Simulation summary

| Formula | Symmetry | Case | Theory | Remark | Surface energy [J m-2] |
|---|---|---|---|---|---|
| Nb2MoNi | P4/mmm | (110) surface, 9.1 Å film | HISS | doubtful: it includes the strain energy of another functional's geometry | 2.49 |
| (100) YZrAs surface | I4/mmm, no. 139 | thickness t = 4.0 Å | HSE | doubtful: it includes the strain energy of another functional's geometry | 1.46 |